Simulation summary

Q: What does r2SCAN+rVV10 give for Nb2NiSe5 (Cmcm)?
A: The single-layer thickness (outermost atoms, center to center) is 4.26 Å, the layer strain upon isolation from the bulk is 0.0 %, the bulk interlayer spacing is 6.45 Å and the shortest interlayer contact distance d_min is 3.72 Å.

Q: What does r2SCAN+rVV10 give for PRhSr2 (R3m)?
A: The single-layer thickness (outermost atoms, center to center) is 3.79 Å, the layer strain upon isolation from the bulk is 1.7 %, the bulk interlayer spacing is 8.09 Å and the shortest interlayer contact distance d_min is 4.72 Å.

Task: estimate the r2SCAN+rVV10 result for O3PdTe (C2/m).
Answer: single-layer thickness (outermost atoms, center to center) 4.71 Å, bulk interlayer spacing 6.54 Å and shortest interlayer contact distance d_min 2.96 Å

Task: estimate the r2SCAN+rVV10 result for C9H9NNaO7PS (P-1).
Answer: single-layer thickness (outermost atoms, center to center) 9.89 Å, bulk interlayer spacing 8.46 Å and shortest interlayer contact distance d_min 2.51 Å